Simulation summary

* Ti6InSn2 (P-62m): OFR2 formation energy per atom -0.20 eV per atom
* BaSrCl4 (P4/nmm, tetragonal), (2,2) superlattice: r2SCAN formation energy per atom -2.88 eV per atom
* In2CoSn (P63/mmc, hexagonal): r2SCAN (remark: doubtful) formation energy per atom 0.24 eV per atom
* CaOs2As2 (I4/mmm, tetragonal): LDA (remark: doubtful: it includes the strain energy of another functional's geometry) formation energy per atom -0.29 eV per atom
* Rb4CdP2 (R-3m, rhombohedral): PET-MAD-S 1.6 (machine-learned potential) formation energy per atom -0.46 eV per atom
* C7Ge4Si (P3m1): LDA formation energy per atom 0.85 eV per atom
* SnSi4C5 (I-4): LDA (remark: doubtful: it includes the strain energy of another functional's geometry) formation energy per atom -0.02 eV per atom
* Y2C3N6 (C2/m): SCAN (remark: doubtful: it includes the strain energy of another functional's geometry) formation energy per atom -1.01 eV per atom
* Sc3Ti2GaCo6 (Immm, orthorhombic): r2SCAN (remark: doubtful) formation energy per atom -0.36 eV per atom
* RbBeBr3 (Cmc21, orthorhombic): r²SCAN+D3(BJ) (remark: doubtful: it includes the strain energy of another functional's geometry) formation energy per atom -1.69 eV per atom
* CaCd2Zn2Se5 (R3m, rhombohedral): r2SCAN formation energy per atom -0.99 eV per atom
* Na2RuO2Cl4 (I4/mmm): PBEsol formation energy per atom -1.13 eV per atom